[r2SCAN+rVV10] hydroxylated (101) face of α-cristobalite SiO₂ with 4.9 OH nm⁻² present as single silanols, loss peak (mostly the O-H stretch of OH bonded to Si) in the infrared difference spectrum (after less before, reacting groups only, field normal to the surface, 20 cm-1 line width) of the step O-SiMe3* + [AlMe2(OiPr)]2 → O-Al2Me3(OiPr)2* + SiMe4 (earlier: SiMe3(NMe2) binds at O-H and loses NMe2 as HNMe2), lateral cell size 1.6 nm² (remark: not checked against measurements; the product may have lower forms): IR intensity loss per cell (equivalent single line of the same peak height) = 36 km/mol